Simulation summary

Crystal & Space group & System & Theory & Remark & Result & observed \\
\hline
rhenium molybdenum tungsten sulfide ReMoWS$_9$ & #156 & - & rSCAN & - & atomic volume 26.8 Å³/atom & - \\
ordered Na$_{0.5}$Li$_{0.5}$S & #156 & - & PBE+D3(BJ)-ATM & - & formation enthalpy -0.98 eV per atom & - \\
WZ InAs & - & - & LDA & - & cell parameter a 4.251 Å; c-axis lattice parameter 6.990 Å; crystallographic density D$_x$ 5.761 g cm⁻³; mean nearest-neighbour (NN) spacing 2.607 Å & a = 4.274 Å (wurtzite); InAs (F-43m): density = 5.66 g/cm³ (300 K) \\
gold sulfide Au$_8$S & #71 & started as Imm2 & PET-OMAD-S (machine-learned potential) & - & energy difference ΔE with respect to the Immm phase 0.000 meV atom⁻¹ & - \\
W4SeS7 & Cm & -3% biaxial strain in the (100) plane & PBE+D3(BJ) & doubtful & electron effective mass m* 0.42 m_e & - \\
Cs2TeSe2 & Cmc21 & - & PBE & - & cell parameter a 8.202 Å; length of lattice vector b 11.88 Å; c-axis lattice parameter 8.456 Å; crystallographic density D$_x$ 4.446 g cm⁻³; mean nearest-neighbour (NN) spacing 3.031 Å; distance from cesium to the closest atom in its first coordination shell 3.679 Å & - \\
ordered MoSe$_{0.5}$Te$_{1.5}$ & #156 & - & r2SCAN+rVV10 & - & cell parameter a 3.481 Å; c-axis lattice parameter 13.90 Å; crystallographic density D$_x$ 7.440 g cm⁻³; mean nearest-neighbour (NN) spacing 2.661 Å & - \\
tungsten chromium oxide W$_3$CrO$_{12}$ & #123 & on the lattice of W3MoO12 & PBEsol & doubtful & DOS within ~0.4 eV of E$_F$ 0.320 states/eV per atom & - \\
Te$_3$MoO$_{12}$ & #148 & - & PBE & - & electron effective mass m* 0.64 m_e & - \\
LiDy$_4$MnCd$_2$ intermetallic & #166 & - & PBEsol & - & DOS within ~0.2 eV of E$_F$ 3.975 states/eV per atom; degree of spin polarisation around E$_F$ -82.91 %; largest single-site spin moment (m$_{max}$) 4.610 Bohr magnetons & - \\
CuAl & P-6m2 & -1.5% uniaxial strain along [0001] & LDA & - & DOS within ~0.2 eV of E$_F$ 0.228 states/eV per atom; Fermi-surface average of v$_F$ 8.561 10⁵ m/s; elastic strain energy 2.219 meV atom⁻¹; uniaxial normal stress (compression negative) -3.776 GPa & - \\
GeInSbTe$_4$ & - & freestanding sheet & WC & doubtful: the gap is so narrow that the bands may be crossed or inverted & theoretical minimum direct band gap 0.686 eV & - \\
cuprite Cu$_2$O & - & +1.5% uniaxial strain along [001] & HSEsol & - & theoretical minimum direct band gap 1.881 eV & unstrained Cu2O (cuprite, Pn-3m): band gap = 2.17 eV \\
K2Fe2Ta4O13 & C2/m & - & PBE+U & - & cell parameter a 16.62 Å; length of lattice vector b 3.927 Å; c-axis lattice parameter 9.571 Å; ∠(a, c) of the conventional cell 101.0 degrees & - \\
lanthanum neodymium oxide LaNdO$_3$ & #156 & +1.6% biaxial strain in the (0001) plane & PBEsol0 & - & largest single-site spin moment (m$_{max}$) 2.819 Bohr magnetons & - \\
ordered Ba$_{0.5}$Ca$_{0.5}$FI & #160 & - & PBE+D3 & - & formation enthalpy -3.10 eV per atom & - \\